NaCl-type BaPo
functional: r2SCAN+rVV10
ρ: 6.30 g/cm³
formation energy ΔE_cp relative to the most competing phases: -278 meV atom⁻¹
energy of cohesion: 4.20 eV per atom
measured: density 6.3 g/cm³ (halite type)

LuCuZn₂O₄ [P-3m1]
functional: r2SCAN
ρ: 6.91 g/cm³
formation energy ΔE_cp relative to the most competing phases: 27 meV atom⁻¹
energy of cohesion: 4.91 eV per atom

Ba₇ZnIr₈F₄₈ [P1]
functional: r2SCAN
ρ: 6.32 g/cm³
formation energy ΔE_cp relative to the most competing phases: 20 meV atom⁻¹
energy of cohesion: 4.41 eV per atom

BaHf₂Al₂₀ [Fd-3m]
functional: r2SCAN
ρ: 4.08 g/cm³
formation energy ΔE_cp relative to the most competing phases: 86 meV atom⁻¹
energy of cohesion: 3.89 eV per atom
DOS at the Fermi level: 0.27 per eV per atom

CsLa₃Hf₄Sb₂Te₂O₂₄ [P-3]
functional: r2SCAN
ρ: 6.39 g/cm³
formation energy ΔE_cp relative to the most competing phases: 55 meV atom⁻¹
energy of cohesion: 5.92 eV per atom

Mg3Co2 [P4132]
functional: r2SCAN
ρ: 4.06 g/cm³
formation energy ΔE_cp relative to the most competing phases: 100 meV atom⁻¹
DOS at the Fermi level: 0.48 per eV per atom

Li2TiN2 [P-3m1]
functional: r2SCAN+D4
ρ: 3.45 g/cm³
formation energy ΔE_cp relative to the most competing phases: 11 meV atom⁻¹

La₃Ga₃V₂O₁₂ [Ia-3d]
functional: r2SCAN
ρ: 5.95 g/cm³
formation energy ΔE_cp relative to the most competing phases: 9 meV atom⁻¹
energy of cohesion: 6.09 eV per atom

BiSn₅Se₆ [P2₁/m]
functional: rev-vdW-DF2
ρ: 6.47 g/cm³
formation energy ΔE_cp relative to the most competing phases: 36 meV atom⁻¹
DOS at the Fermi level: 0.22 per eV per atom

NbIn [P4/nmm]
functional: r2SCAN+rVV10
ρ: 8.00 g/cm³
energy of cohesion: 4.65 eV per atom
DOS at the Fermi level: 0.726 per eV per atom

Ca2SiSe4 [Pnma]
functional: r2SCAN
ρ: 3.55 g/cm³
formation energy ΔE_cp relative to the most competing phases: -1 meV atom⁻¹
energy of cohesion: 4.26 eV per atom

Ba₃GeNb₃₂O₅₆ [Pm]
functional: r2SCAN
ρ: 6.29 g/cm³
formation energy ΔE_cp relative to the most competing phases: 18 meV atom⁻¹
energy of cohesion: 6.79 eV per atom